Calculated properties

1. CH3 on θ-CuAl2(101), Al/Cu termination: r2SCAN+rVV10//rev-vdW-DF2 (remark: the same calculation in rev-vdW-DF2 missed its lab check on binding energies) harmonic free energy of adsorption at 10 Pa (200 °C) -1.01 eV, harmonic free energy of adsorption at 10 Pa (300 °C) -0.78 eV, harmonic free energy of adsorption at 10 Pa (400 °C) -0.56 eV